{"formula": "MgMo2O4", "sg": "Fd-3m, #227", "xc": "r2SCAN+U", "largest atomic moment [μB]": 1.75, "magnetisation [T]": 0.00, "lead of parallel spins over the best other order [meV per magnetic atom]": -217}
{"formula": "NaMoF4", "sg": "P21/c, #14", "xc": "DFT-r2SCAN", "largest atomic moment [μB]": 1.13, "magnetisation [T]": 0.00, "lead of parallel spins over the best other order [meV per magnetic atom]": -144}